First-principles data

GGA-PBEsol run on B11 CuTi, (100) slab, 9.4 Å film finished: surface formation energy = 2.5 J m-2
GGA-PBEsol run on PdPtZn₂ (space group #63), (001) slab, 6.1 Å film finished: surface formation energy = 1.7 J m-2
GGA-PBEsol run on AlRhCo2 (space group Pmmm), (110) surface, 8.4 Å film finished: surface formation energy = 1.9 J m-2
optB88-vdW run on orthorhombic PtSi (space group Pnma), (100) surface, 8.4 Å film (remark: doubtful: it includes the strain energy of another functional's geometry) finished: surface formation energy = 1.7 J m-2
GGA-PBEsol run on PdPtSi₂ (space group #11), (010) slab, 5.3 Å film finished: surface formation energy = 1.7 J m-2
GGA-PBEsol run on ordered Ge₀.₅Si₀.₅O₂ (space group #113), (001) slab, 5.6 Å film finished: surface formation energy = 1.2 J m-2
SCAN run on O₂Si (space group #20), (110) slab, 13.2 Å film (remark: doubtful: it includes the strain energy of another functional's geometry) finished: surface formation energy = 2.0 J m-2 [lab value: O2Si (phase not stated): mean surface energy = 0.2577 J/m² (powder, filler surface in air, sum of dispersion and polar components, gravimetric wetting measurement)]
PET-OMat-S+D3(BJ) (machine-learned potential) run on wurtzite GaP, (112̄0) slab, 9.6 Å film finished: surface formation energy = 0.9 J m-2 [lab value: GaP (zinc-blende, F-43m): surface energy = 1.9 J/m² ((110) face)]
CHGNet 0.3.0 (machine-learned potential) run on t-Te, (0001) slab, 6.0 Å film finished: surface formation energy = 0.2 J m-2
MS2 run on wurtzite AlP, (101̄0) slab, 13.5 Å film (remark: doubtful: it includes the strain energy of another functional's geometry) finished: surface formation energy = 0.9 J m-2
GGA-PBEsol run on IrCuAl2 (space group Cmme), (110) surface, 10.8 Å film (remark: doubtful: it includes the strain energy of another functional's geometry) finished: surface formation energy = 1.8 J m-2
GGA-PBE run on cattierite (CoS₂), (001) slab, 10.8 Å film (remark: doubtful: it includes the strain energy of another functional's geometry) finished: surface formation energy = 0.2 J m-2
r²SCAN run on CHfNZr (space group #160), (112̄0) slab, 6.5 Å film (remark: doubtful: it includes the strain energy of another functional's geometry) finished: surface formation energy = 3.3 J m-2
GGA-PBE run on O₅TiW (space group #31), (100) slab, 5.7 Å film finished: surface formation energy = 0.6 J m-2
r²SCAN run on O₅Ta₂ (space group #59), (010) slab, 19.7 Å film (remark: doubtful: it includes the strain energy of another functional's geometry) finished: surface formation energy = 0.9 J m-2
MACE-MPA-0 (machine-learned potential) run on Pt₃W (space group #139), (100) slab, 3.9 Å film finished: surface formation energy = 2.0 J m-2
r²SCAN run on ilmenite-type GeO₃Zn, (112̄0) slab, 10.0 Å film (remark: doubtful: it includes the strain energy of another functional's geometry) finished: surface formation energy = 1.4 J m-2
GGA-PBEsol run on ordered Hf₀.₅Ti₀.₅O₂ (space group #7), (010) slab, 9.4 Å film finished: surface formation energy = 1.1 J m-2
PET-OMAD-S (machine-learned potential) run on ordered Ta₀.₅Nb₀.₅C (space group #187), (112̄0) slab, 9.1 Å film finished: surface formation energy = 2.5 J m-2
PW91 run on P₂Zn (space group #92), (001) slab, 18.4 Å film (remark: doubtful: it includes the strain energy of another functional's geometry) finished: surface formation energy = 0.5 J m-2
PET-MAD-S 1.6 (machine-learned potential) run on CGe₃Si₂Sn₂ (space group #8), (010) slab, 3.9 Å film finished: surface formation energy = 0.6 J m-2
PET-OMAD-S (machine-learned potential) run on AgNa₂Sn (space group #194), (101̄0) slab, 4.2 Å film finished: surface formation energy = 0.5 J m-2
PET-OMat-S (machine-learned potential) run on NiCu5 (space group C2/m), (010) surface, 11.3 Å film finished: surface formation energy = 1.8 J m-2
GGA-PBE run on Nb₂S₅ (space group #5), (100) slab, 19.5 Å film finished: surface formation energy = 0.1 J m-2